Ti4Co7Ni [P2/m] / DFT (PBEsol) (remark: doubtful: the cell and its end members may not have kept one structure) / TiCo2–TiNi2 mixing energy (Fd-3m endmembers as reference) 4.646 meV atom⁻¹